Simulation summary

amorphous 1:1:2 indium-gallium-zinc oxide, O atom (bonded to 2 In and 1 Ga; 3.39 Å from the defect) at interstitial H (charge +1; as a hydroxyl; nearest metals Zn at 2.3 Å, Zn at 2.4 Å, Ga at 2.8 Å, Zn at 3.1 Å and Ga at 3.2 Å)
functional: LAK on r²SCAN geometries
remark: such values missed their lab check; a learned potential made the glass
¹⁷O NMR quadrupolar coupling parameter C_Q: 4.03 MHz